Calculated properties

| formula | symmetry | theory | result |
|---|---|---|---|
| K2PbSnO4 | Pmn21 | HSE | computed band gap 3.70 eV |
| Cs2Cd2F7 | C2/m | r²SCAN | formation energy -2.42 eV/atom |
| LiCe2Ir4Si3 | P-4m2 | r²SCAN | resistivity times mean free path along worst axis 20.1 ×10⁻¹⁶ Ω m²; spin polarisation of current -43 % |
| K2CuFeCl6 | Fm-3m | r2SCAN+U | magnetic moment 0.00 μB/atom |
| GdBiO4 | P2_1/c | r²SCAN | Curie Weiss temperature -4.6 K |
| La3GaSn6 | Cmmm | r²SCAN | permittivity at 633 nm (ε1) -4.6; permittivity at 633 nm (ε2) 19 |
| CaNiFeO(PO4)2 | Pnma | r2SCAN+U | mean Bader basin volume (Ca) 12.2 Å³; mean Bader basin volume (Ni) 8.8 Å³; mean Bader basin volume (Fe) 7.2 Å³; mean Bader basin volume (P) 2.8 Å³; mean Bader basin volume (O) 14.5 Å³ |
| CaBiOsO6 | P-31c | r²SCAN | computed band gap with spin-orbit coupling 0.00 eV |